DFT results

crystal; space group; system; functional; remark; result
VNb2TaC4; P4/mmm, #123; W_Nb, 1 out of 8; vdW-DF-cx; doubtful: it includes the strain energy of another functional's geometry; substitution energy 1.37 eV
beta-zirconium monosilicide; -; Mn_Zr, 1 out of 12; r2SCAN; -; "density of states within about 0.4 eV of the Fermi level 0.332 states/eV per atom; spin polarisation near the Fermi level 2.41 %; net spin moment of the cell 3.451 μB; largest spin moment on one atom 3.814 μB"
TaNb6Mo2(100) slab; C2/m, #12; 14.6 Å thick film; HSEsol; -; density of states within about 0.2 eV of the Fermi level 0.843 states/eV per atom
Ca3PtNi8; R-3m; Sr substituting for Ca (20-fold site), 1 in 9; PET-OMat-S (machine-learned potential); -; substitution energy 0.52 eV
SrRhPF; P4/nmm; In substituting for Rh, 1 in 8; PBEsol; -; density of states within about 0.4 eV of the Fermi level 0.384 states/eV per atom
Ca2Pt3NiSi4; P-4m2, #115; v_Pt^0 (4-fold site), 30 atoms per supercell; TASK; -; density of states within about 0.4 eV of the Fermi level 0.404 states/eV per atom
PdAuAg4; C2/m; (100) surface, 8.5 Å film; r2SCAN; -; surface energy 1.12 J/m²
ZrNbNO3; P21; In substituting for Zr, 1 in 4; HSE06; -; "theoretical widest gap near the Fermi level 2.006 eV; theoretical gap between filled and empty levels 2.006 eV; net spin moment of the cell 1 μB; largest spin moment on one atom 0.680 μB"
H2MoO3Cl2; Pmn2_1, #31; W_Mo, 1 out of 4; r²SCAN+rVV10; doubtful: it includes the strain energy of another functional's geometry; substitution energy -0.44 eV
Sr2IrCoSi2; P-4m2, #115; Ir_Si^0, 24-atom host supercell, chemical potentials taken from the elemental phases; r2SCAN; -; defect formation energy 3.05 eV
Ta4ZnC2P; P-6m2; -; PBEsol; -; density of states within about 0.4 eV of the Fermi level 0.312 states/eV per atom
NaAlSe2; I4/mcm, #140; -; HSE06; -; energy of formation -1.16 eV per atom